Relaxed structures from a DFT study of Ga on Hf's site next to Ta on Hf's site in HfZrO4 (Pc); polar orthorhombic phase, Hf and Zr in alternate (001) planes

They can include metastable forms, forms that only their symmetry keeps from distorting, and reference structures, such as a clean host or a free molecule. Many lattices were held, and may come from another functional. Learned potentials proposed many of the starting structures, and made any amorphous part.

A supercell with the defect (1 Ga, 22 Hf, 96 O, 1 Ta and 24 Zr atoms, charge +1, net moment 1 μB), relaxed in HSE06:
144
Lattice="-5.2731 -10.1022 5.0861 -5.25 5.0511 -10.1482 5.2808 -5.0511 -10.1641" pbc="T T T"
Zr -0.106 -1.156 -17.811
O -1.415 -4.872 -16.489
O -1.38 0.181 -16.55
O -0.725 -2.211 -16.014
Hf -2.425 -1.169 -15.251
Hf -2.445 -6.219 -15.216
Hf 0.179 -3.868 -15.245
Ga -4.871 -8.961 -15.016
O -3.815 -5.226 -13.959
O -1.182 -4.866 -13.969
O -3.811 -0.178 -13.981
O -1.179 0.177 -13.999
O -1.909 -2.179 -13.455
O -4.543 -7.929 -13.367
O -1.908 -7.231 -13.436
O -4.545 -2.866 -13.437
O 0.716 -2.866 -13.441
Zr -5.397 -6.243 -12.657
Zr -0.148 -6.234 -12.697
Zr -2.77 -3.857 -12.683
Zr 2.475 -3.874 -12.732
Zr -0.145 -1.174 -12.699
Zr -2.789 1.189 -12.694
Zr -2.747 -8.903 -12.648
O 3.648 -5.092 -11.529
O -4.032 -10.293 -11.386
O -1.402 -9.931 -11.39
O -4.036 -5.227 -11.394
O 1.184 -5.232 -11.392
O -1.413 -4.869 -11.409
O -4.037 -0.175 -11.413
O -1.413 0.179 -11.423
O -3.338 -7.9 -10.855
O -0.72 -7.261 -10.895
O -5.979 -7.246 -10.851
O 2.022 -2.856 -10.892
O -3.346 -2.842 -10.886
O -5.98 -2.192 -10.863
O -0.688 -2.207 -10.896
O -3.377 2.225 -10.897
Ta 2.831 -6.215 -10.185
Hf 0.187 -3.873 -10.152
Hf -2.442 -1.177 -10.153
Hf -2.451 -11.289 -10.141
Hf -5.063 -8.916 -10.14
Hf 0.173 -8.91 -10.147
Hf -2.439 -6.22 -10.137
Hf -5.078 -3.874 -10.131
Hf -5.072 1.169 -10.136
O 4.156 -4.883 -9.052
O -3.809 -10.28 -8.865
O -1.172 -9.916 -8.89
O -3.8 -5.218 -8.874
O 1.549 -5.248 -8.947
O -6.448 -4.875 -8.87
O -1.134 -4.898 -8.89
O -3.818 -0.177 -8.893
O -6.456 0.188 -8.873
O -1.185 0.164 -8.891
O 0.717 -7.92 -8.358
O 3.33 -7.183 -8.437
O 0.736 -2.877 -8.382
O -1.907 -2.202 -8.373
O -4.551 2.186 -8.35
O -1.895 -12.282 -8.332
O -4.548 -7.925 -8.334
O -7.189 -7.236 -8.342
O -1.919 -7.247 -8.35
O -4.552 -2.863 -8.344
O -7.203 -2.181 -8.332
Zr -0.114 -11.273 -7.674
Zr -2.78 -8.924 -7.583
Zr 2.493 -8.892 -7.615
Zr -0.151 -6.26 -7.588
Zr -5.426 -6.238 -7.598
Zr -8.098 -3.853 -7.552
Zr -2.784 -3.859 -7.588
Zr 2.518 -3.848 -7.634
Zr -5.428 -1.194 -7.595
Zr -0.152 -1.197 -7.606
Zr -2.783 1.179 -7.603
O 1.224 -5.225 -6.365
O -4.06 -10.286 -6.308
O 1.198 -10.283 -6.342
O -1.41 -10.042 -6.325
O -9.401 -5.17 -6.256
O -4.062 -5.234 -6.318
O -6.717 -4.874 -6.308
O -1.42 -4.89 -6.329
O -4.061 -0.178 -6.333
O -1.413 0.169 -6.338
O -0.675 -12.551 -5.788
O -3.35 -7.923 -5.787
O 1.902 -7.894 -5.825
O -5.998 -7.251 -5.792
O -0.743 -7.29 -5.824
O 1.917 -2.853 -5.817
O -8.704 -2.802 -5.761
O -3.369 -2.849 -5.799
O -6.018 -2.217 -5.795
O -0.732 -2.218 -5.832
O -3.35 2.187 -5.783
Hf -5.103 -8.915 -5.061
Hf 0.183 -8.934 -5.063
Hf -2.461 -6.235 -5.066
Hf -5.095 -3.876 -5.052
Hf 0.188 -3.87 -5.076
Hf -2.449 -1.185 -5.065
Hf -2.502 -11.251 -5.012
Hf -7.727 -6.23 -5.046
O -3.835 -10.277 -3.791
O -1.193 -9.934 -3.814
O -3.815 -5.231 -3.802
O -6.438 -4.881 -3.784
O -1.192 -4.885 -3.814
O -3.84 -0.193 -3.813
O -1.188 0.186 -3.816
O -9.039 -5.23 -3.747
O -1.929 -12.26 -3.252
O -4.561 -7.917 -3.272
O -7.185 -7.245 -3.265
O -1.921 -7.237 -3.276
O -4.551 -2.872 -3.256
O 0.692 -2.864 -3.278
O -1.911 -2.209 -3.311
Zr -2.764 -3.872 -2.559
Zr -2.787 -8.903 -2.511
Zr -5.415 -6.238 -2.508
Zr -0.149 -6.24 -2.53
Zr -0.155 -1.165 -2.494
O -1.42 -4.856 -1.25
O -4.051 -10.284 -1.237
O -1.421 -9.913 -1.244
O -4.046 -5.167 -1.242
O -3.372 -7.877 -0.744
O -5.996 -7.251 -0.71
O -3.33 -2.74 -0.69
O -0.766 -2.195 -0.665
Hf -2.459 -11.273 0.023
Hf -5.093 -8.929 0.008
Hf -2.452 -6.228 0.016
O -3.837 -10.277 1.308
O -3.832 -5.216 1.274
O -4.556 -7.894 1.761
